{"compound": "LiPt₂S₃", "space_group": "R3̄m", "system": "Co_Pt defect (4-fold site), 25% Co", "method": "AM05", "total spin magnetic moment of the cell [μ_B]": 1, "largest local spin magnetic moment μ_spin [μ_B]": 0.940}
{"compound": "Hf₃CoNiSi₃", "space_group": "Cmc2₁", "method": "r2SCAN+rVV10", "volume per atom [Å3/atom]": 14.9}
{"compound": "ZrTa₂C₃(010) surface", "space_group": "Pmmn", "system": "6.8 Å film", "method": "PBE", "average nearest-neighbor distance [Å]": 2.197, "vertical distance between the film's topmost and bottommost nuclei [Å]": 4.713, "closest atom–atom distance [Å]": 2.082}
{"compound": "In₄Se₃S", "space_group": "P3m1", "system": "neutral S_Se defect (site 3 of 3), 32-atom cell, from the pure elements", "method": "MACE-MPA-0+D3(BJ) (machine-learned potential)", "E_form [eV]": -0.18}
{"compound": "fcc aluminum(111) surface", "system": "11.5 Å film", "experiment": "Al (fcc, Fm-3m): mean surface energy 1.169 J/m² (polycrystal, ultrasonic measurement)", "method": "LDA", "remark": "doubtful: it includes the strain energy of another functional's geometry", "specific surface energy [J/m^2]": 1.01}
{"compound": "InGaSe₂", "space_group": "Cm", "system": "2D sheet, 2 layers", "method": "HSE03", "conduction band minimum below the vacuum level [eV]": 4.12}
{"compound": "Li2TaSbO6", "space_group": "R-3", "system": "(11-20) surface, 5.2 Å film", "method": "PBE", "calculated direct gap Eg,dir [eV]": 2.488}
{"compound": "Ga6P3Sb2As", "space_group": "P1", "system": "Cd substituting for Ga (site 1 of 3), 1 in 18", "method": "r2SCAN", "calculated largest energy gap near the Fermi level [eV]": 0.649, "calculated occupied-unoccupied gap [eV]": 0.000}
{"compound": "YLuAl₂O₆", "space_group": "R3", "method": "HSE06", "calculated energy band gap [eV]": 5.97}
{"compound": "PbSnI₄", "space_group": "R3̄m", "method": "PBE+D3(BJ)", "c13 [GPa]": 8.72, "c33 [GPa]": 19.19, "c44 [GPa]": 6.25}
{"compound": "willemite-II silicon nitride", "system": "Bi_Si defect, 1 in 12", "experiment": "undoped Si3N4 (amorphous): band gap 5.0 eV (approximate value)", "method": "LAK", "calculated largest energy gap near the Fermi level [eV]": 2.019, "calculated occupied-unoccupied gap [eV]": 0.492}
{"compound": "Ta₂NbSe₂Te₄", "space_group": "Cm", "method": "optB88-vdW", "N(E) within ~0.4 eV of EF [states/eV per atom]": 0.380}
{"compound": "Ti₅NiBPbSi", "space_group": "Pm", "method": "MS2", "remark": "doubtful: it includes the strain energy of another functional's geometry", "Ti₅NiBSi₂–Ti₅NiBPb₂ mixing energy (Amm2 endmembers as reference) [meV/atom]": 21.63}
{"compound": "TiTaAlC(101̄0) surface", "space_group": "P3̄m1", "system": "10.7 Å film", "method": "PBE", "work function φ [eV]": 3.93}
{"compound": "PtNiAl₂(100) surface", "space_group": "Pmn2₁", "system": "8.3 Å film", "method": "PBE", "specific surface energy [J/m^2]": 1.60}
{"compound": "NbP", "space_group": "I41md", "system": "(110) surface, 5.9 Å film", "method": "WC", "remark": "doubtful: it includes the strain energy of another functional's geometry", "specific surface energy [J/m^2]": 2.50}
{"compound": "ZnCdMn₄S₈", "space_group": "F4̄3m", "method": "SevenNet-l3i5 (machine-learned potential)", "compression modulus [GPa]": 80}
{"compound": "L12 TiNi3", "space_group": "Pm-3m", "system": "(111) surface, 6.2 Å film", "method": "r2SCAN+rVV10", "remark": "doubtful: it includes the strain energy of another functional's geometry", "specific surface energy [J/m^2]": 2.70}
{"compound": "rutile-type ZrO2", "space_group": "P42/mnm", "system": "(001) surface, 6.5 Å film", "experiment": "ZrO2 (phase not stated): electron affinity 2.4 eV", "method": "PBE", "conduction band minimum below the vacuum level [eV]": 2.34}
{"compound": "Zn₂As₃I(001) surface", "space_group": "C2/c", "system": "7.7 Å film", "method": "PBE", "average nearest-neighbor distance [Å]": 2.499, "vertical distance between the film's topmost and bottommost nuclei [Å]": 7.256, "closest atom–atom distance [Å]": 2.419}
{"compound": "CaNiZnP₂(100) surface", "space_group": "I4̄m2", "system": "5.8 Å film", "method": "PBE", "remark": "doubtful: it includes the strain energy of another functional's geometry", "specific surface energy [J/m^2]": 0.75}
{"compound": "Si₇Ge", "space_group": "R3", "method": "LAK", "remark": "doubtful: it includes the strain energy of another functional's geometry", "ΔH_mix from the R3̄ end members Ge and Si [meV/atom]": 12.13}
{"compound": "Zn₂SSe(112̄0) surface", "space_group": "P3m1", "system": "5.8 Å film", "method": "LDA", "remark": "doubtful: it includes the strain energy of another functional's geometry", "specific surface energy [J/m^2]": 0.54}
{"compound": "Mg₃Zn₂O₅", "space_group": "R3̄m", "method": "PBE0", "calculated largest energy gap near the Fermi level [eV]": 5.000, "calculated occupied-unoccupied gap [eV]": 5.000}